Calculated properties

Tl3DyY2Se6 [C2/m] by r2SCAN+rVV10 => electron m* (∥ b) 0.56 m0, electron mass parallel to the a-axis 0.56 m0, m_e* (⊥ ab) 3.2 m0
Mg1 O8 Sc2 V2 [C2] by r2SCAN+U => V–O nearest-neighbor distance 1.84 Å, Mg–O nearest-neighbor distance 1.98 Å, Sc–O nearest-neighbor distance 2.03 Å
tricopper silicide [P6₃/mmc] by r2SCAN => CIE 1976 lightness 77, CIELAB red-green coordinate a* -7, b* (CIELAB color) -4, chroma (C*_ab) 8
Ag1 Au3 Ca4 [Pmm2] by r2SCAN => interband contribution to ε_2 at 3 eV 5.3, interband contribution to ε_2 at 5 eV 4.4
Cr1 F6 Sn2 [P-1] by r2SCAN+U+rVV10 => avg. spin mag. moment per Cr (own + induced) 4 Bohr magnetons
Sb1 Se3 Sn4 [I4/mmm] by r2SCAN+rVV10 => second-order elastic constant C11 118 GPa, second-order elastic constant C12 39.1 GPa, second-order elastic constant C13 14.6 GPa, second-order elastic constant C33 127 GPa, second-order elastic constant C44 14.9 GPa, second-order elastic constant C66 14.6 GPa
AgSb2Se4 [C2/m] by r2SCAN+rVV10 => reflectivity (450 nm) 51 %, reflectivity (550 nm) 47 %, reflectivity (633 nm) 42 %, reflectivity (650 nm) 41 %
Eu2 F8 Ti1 [C2/m] by r2SCAN => magnetic moment 1.3 μB/atom
In1 Pd1 Pt2 [I-4m2] by r2SCAN => shear modulus 53.7 GPa, elastic modulus 148 GPa, Poisson coefficient 0.37, crystallographic density D_x 15.7 g/cm^3, inverse volume compressibility 195 GPa, elastic anisotropy (universal index) 0.86
Mg1 Pt2 Rh1 [P4/mmm] by r2SCAN => 400–700 nm absorption cross section per volume of a sphere in water in the small-particle limit 15 μm²/μm³, 700–1350 nm absorption cross section per volume of a sphere in water in the small-particle limit 2.6 μm²/μm³
CaLaPt2As2 [P-3m1] by r2SCAN => second-order elastic constant C11 200 GPa, second-order elastic constant C12 120 GPa, second-order elastic constant C13 42.2 GPa, second-order elastic constant C33 116 GPa, second-order elastic constant C44 32.9 GPa, second-order elastic constant C14 -6.0 GPa
Y3MgPd4 [P4/mmm] by r2SCAN => partial DOS of Y 4d states at E_F per eV and Y atom 0.66, partial DOS of Pd 4d states at E_F per eV and Pd atom 0.15